Simulation summary

YWMoO₆ (P312, trigonal) was studied in r²SCAN, where its magnetic moment per atom equals 0.00 μB/atom.
HfIrSn (F4̄3m, cubic) was studied in r²SCAN, where its magnetic moment per atom equals 0.00 μB/atom.
Within HSE06+D3, of the electrons alone, at long wavelengths, CuSi2BP4 (I-42m) is found to have a birefringence δ of 0.054 and a refractive index n of 3.231.
K₃Mo₂O₇ (I4/mmm, tetragonal) was studied in r2SCAN+rVV10, where its formation energy per atom equals -2.24 eV/atom.
Within r²SCAN, a (100)-oriented Mg₂Ga₄Sn surface (I4/mmm, tetragonal) is found to have a surface energy per unit area of 0.74 J/m².
MgIn3SnP5 (P1) was studied in r²SCAN, where its r2SCAN electronic dielectric constant equals 9.03.
CdPtO₃ (Cmcm, orthorhombic) was studied in HSE, where its calculated smallest direct gap equals 2.94 eV, its volumetric mass density equals 10.46 g/cc and its ΔE vs. competing phases equals 78 meV per atom.
Within r2SCAN+rVV10, CdGa₂SnAs₄ (I4̄2m, tetragonal) is found to have a volumetric mass density of 5.54 g/cc, a ΔE vs. competing phases of 24 meV per atom and a cohesive energy (E_coh) of 3.17 eV/atom.
Within r2SCAN+rVV10, a (112̄1)-oriented K₂CuZnSb₂ surface (P6̄m2, hexagonal) is found to have a surface energy per unit area of 0.56 J/m².
Cs₂Nd₂(SeO₃)(TeO₃)I₄ (P2₁/m, monoclinic) was studied in HSE (remark: 4f moments left out), where its magnetic moment per atom equals 0.00 μB/atom.
Within r²SCAN, the (103) surface of YReCo (Imma) is found to have a surface energy per unit area of 2.04 J/m².
K₂AgAuS₂ (C2/m, monoclinic) was studied in r2SCANh, where its high-frequency dielectric constant ε∞ equals 3.68, its lowest Γ-point optical vibrational wavenumber equals 61 cm^-1 and its frequency of the highest optical mode at the Γ point (LO–TO splitting included) equals 375 cm^-1.
Pb₂HfO₄ (Pbam, orthorhombic) was studied in B3LYP, where its ε(0) equals 21.0.
LaSmTa2O8 (P2) was studied in HSE (remark: 4f levels left out), where its calculated smallest direct gap equals 5.87 eV and its calculated electronic band gap Eg with SOC included equals 5.53 eV.
Within r²SCAN, MnGaSi (I4/mmm, tetragonal) is found to have a volumetric mass density of 6.40 g/cc, a ΔE vs. competing phases of 122 meV per atom, a cohesive energy (E_coh) of 3.69 eV/atom and a total DOS at the Fermi energy of 0.42 per eV per atom.
LiMgAs (F-43m) was studied in HISS, where its calculated HISS band gap equals 2.22 eV and its calculated difference between the lowest direct and fundamental band gaps (E_dir − Eg) in HISS equals 0.71 eV.